Co-site Rh (Rh_Co) in TaCo3 (space group No. 194) (1/18 substitution) was studied in DFT-r2SCAN, where its substitutional energy equals -0.5 eV.
Within DFT-r2SCAN, C-site Si (Si_C) in Y2CS (space group No. 194) (1/8 substitution) is found to have a substitutional energy of 1.2 eV.
Within SCAN+rVV10, Ga-site Cd (Cd_Ga) (site 1 of 4) in Ga4AlP3As2 (space group No. 160) (1/16 substitution) (remark: doubtful: it includes the strain energy of another functional's geometry) is found to have a substitutional energy of 1.4 eV.
Sn-site Fe (Fe_Sn) in zeta′-Au5Sn (1/4 substitution) was studied in DFT-HSE06 (remark: doubtful), where its substitutional energy equals 0.2 eV.